Computed values

| formula | space group | system | method | remark | result |
|---|---|---|---|---|---|
| Ni2AuCuSn4 | P-3m1 | - | AM05 | doubtful: it includes the strain energy of another functional's geometry | formation energy from the elements -0.12 eV per atom |
| Pt2NiCu5 | Pbam | neutral point defect v_Cu (site 2 of 3), 32-atom supercell, elemental reference states | SOGGA | doubtful: it includes the strain energy of another functional's geometry | formation enthalpy 1.73 eV |
| RhCo3Al4 | P4/mmm | point defect Ru_Rh, 1/4 substitution | LAK | - | electronic density of states near the Fermi level (within about 0.4 eV) 0.336 states/eV per atom |
| SrMgIn2Al | I-4m2 | point defect Sn_Mg, 1/5 substitution | TM | doubtful: it includes the strain energy of another functional's geometry | substitutional energy 0.25 eV |